Simulation summary

## MnNiAl2 (P4/mmm)
DFT-r2SCAN results
shear modulus: 77 GPa
Young's modulus: 188 GPa

## CaZrMn4Si4 (P4/mmm)
DFT-r2SCAN results
shear modulus: 83 GPa
Young's modulus: 205 GPa

## trigonal GeSb4Te7
r2SCAN+D4 results
shear modulus: 21 GPa
Young's modulus: 52 GPa

## Ca2VO3 (Immm)
r2SCAN+U results
shear modulus: 76 GPa
Young's modulus: 188 GPa